First-principles data

[DFT (PBE)] Ga₃Al₂As₅ [I4̄m2]: a-axis length = 4.066 Å, lattice constant c = 28.65 Å, ρ = 4.471 g/cm3, average nearest-neighbour interatomic distance = 2.485 Å